Calculated properties

compound  system  functional  remark  result
alpha-cristobalite SiO2 (101) surface carrying 4.9 × 10¹⁴ single silanols/cm²  band of the C-C stretch of CH bonded to two C and Ru (the lower in wavenumber of 2 such; one mode per cell) at the reacting site before the step O-Ru(C5H5)(CO)2* + H2O → O-Ru(OH)(CO)2* + CpH (earlier: RuCpEt(CO)2 binds at O-H and loses Et as C2H6), 1.6 nm² cell  rev-vdW-DF2  such values missed their lab check in r2SCAN+rVV10  harmonic frequency ω 1105 cm⁻¹
β-Si3N4(0001) with 6.0 OH/nm² and 6.0 NH/nm²  band of the O-H stretch of hydrogen-bonded OH bonded to Si (3 modes per cell) at the reacting site before the step O-H* + HfCl4 → O-HfCl3* + HCl, 1.5 nm² cell  r2SCAN+rVV10  such values missed their lab check in r2SCAN+rVV10  intensity-weighted mean harmonic frequency 3607 cm⁻¹; ω_harm (D in place of H) 2624 cm⁻¹
Ru(0001) with hcp-site O at one-quarter-monolayer coverage in a (2×2) arrangement  band of the wag of CH2 bonded to C and two Ru (mixed with the rock of CH3 bonded to C; one mode per cell) at the reacting site after the step ZnEt2 → ZnEt* + Et*, 1.0 nm² cell  PBEsol  such values missed their lab check in r2SCAN+rVV10; the product may have lower forms  harmonic frequency ω 1108 cm⁻¹
2×1-reconstructed (100) face of silicon with one hydrogen atom chemisorbed on every dimer atom  band of the umbrella of CH3 bonded to O (mixed with the antisymmetric deformation of CH3 bonded to C; antisymmetric deformation of CH3 bonded to O; one mode per cell) at the reacting site after the step Si-H* + Hf(MeCp)2Me(OMe) → Si-Hf(MeCp)2(OMe)* + CH4, 1.2 nm² cell  PBEsol  the product may have lower forms  harmonic frequency ω 1396 cm⁻¹
H/diamond(111) (one H on each outermost C)  band of the torsion of CH3 bonded to N (the higher in wavenumber of 2 such; 3 modes per cell) at the reacting site after the step C-H* + Hf(NMe2)4 → C-Hf(NMe2)3* + HNMe2, 0.9 nm² cell  r2SCAN+rVV10  the product may have lower forms  intensity-weighted mean harmonic frequency 373 cm⁻¹; ω_harm (D in place of H) 299 cm⁻¹
InGaZnO4 (amorphous, surface OH: 6.9 nm⁻²)  gain peak (mostly the O-H stretch of OH bonded to Ga and W) in the infrared difference spectrum (after less before, reacting groups only, field normal to the surface, 20 cm-1 line width) of the step O-WF5* + H2O → O-WF4(OH)* + HF (earlier: WF6 binds at O-H and loses F as HF), 1.2 nm² cell  r2SCAN+rVV10  such values missed their lab check in r2SCAN+rVV10; one small patch, and a learned potential made the glass; the product may have lower forms  harmonic frequency ω 3797 cm⁻¹
hydroxylated monoclinic HfO2(-111), with 2.3 terminal OH and 2.3 bridging OH per nm²  band of the symmetric Si-Cl stretch of Cl bonded to Si (mixed with the Hf-O stretch of O bonded to Hf and Si; Si-Si stretch of Si bonded to three Cl and Si; the higher in wavenumber of 2 such; one mode per cell) at the reacting site after the step O-H* + Si2Cl6 → O-Si(SiCl3)Cl2* + HCl (SiCl3 = trichlorosilyl), 1.3 nm² cell  r2SCAN+rVV10  such values missed their lab check in r2SCAN+rVV10; the product may have lower forms  harmonic frequency ω 529 cm⁻¹; ω_harm (D in place of H) 531 cm⁻¹
Al2O3 (amorphous, surface OH: 7.2 nm⁻²)  band of the O-H stretch of hydrogen-bonded OH bonded to two Al (the higher in wavenumber of 2 such; one mode per cell) at the reacting site after the step O-H* + HfCl4 → O-HfCl3* + HCl, 1.1 nm² cell  rev-vdW-DF2  such values missed their lab check in r2SCAN+rVV10; one small patch, and a learned potential made the glass; other bonds also changed, which the equation doesn't show; the product may have lower forms  harmonic frequency ω 3316 cm⁻¹
clean Mo(110) surface  band of the bend of CH bonded to two C and two Mo (mixed with the C-C stretch of CH bonded to two C and two Mo; the 3rd highest in wavenumber of 7 such; 2 modes per cell) at the reacting site after the step RuCp2 → Ru(C5H5)* + C5H5*, 1.1 nm² cell  PBEsol  such values missed their lab check in r2SCAN+rVV10; the product may have lower forms  intensity-weighted mean harmonic frequency 1190 cm⁻¹